Computed values

TaTiCo2Pt2Al2 [Pmm2] (superlattice period 1 + 1) was studied in EAM (force field), where its VRH shear modulus G equals 50.87 GPa, its aggregate Young's modulus Y (VRH) equals 138.9 GPa, its Γ-point frequency of the computational cell's topmost phonon branch equals 324.1 cm-1, its ν (Hill average) equals 0.365, its polycrystalline P-wave velocity equals 4.642 km/s and its polycrystalline transverse sound velocity equals 2.137 km/s.

L21 TaNi2Al was studied in PET-OMat-S (machine-learned potential), where its VRH shear modulus G equals 53.37 GPa, its aggregate Young's modulus Y (VRH) equals 146.7 GPa, its elastic stiffness coefficient c11 equals 235.5 GPa, its elastic stiffness coefficient c12 equals 174.5 GPa, its elastic stiffness coefficient c44 equals 77.57 GPa and its ν (Hill average) equals 0.374.

Within PET-OMat-S (machine-learned potential), Ni2Sn3 [P-3m1] is found to have a VRH shear modulus G of 10.07 GPa, an aggregate Young's modulus Y (VRH) of 28.99 GPa, an elastic stiffness coefficient c11 of 121.5 GPa, an elastic stiffness coefficient c12 of 72.32 GPa, an elastic stiffness coefficient c13 of 69.91 GPa and an elastic stiffness coefficient c33 of 77.54 GPa.

LaAlTeSe [P1] (superlattice period 2 + 2) was studied in PET-OMAD-S (machine-learned potential), where its VRH shear modulus G equals 28.47 GPa, its aggregate Young's modulus Y (VRH) equals 72.20 GPa, its ν (Hill average) equals 0.268, its polycrystalline P-wave velocity equals 3.907 km/s, its polycrystalline transverse sound velocity equals 2.200 km/s and its Debye temperature from elastic wave velocities equals 245.1 K.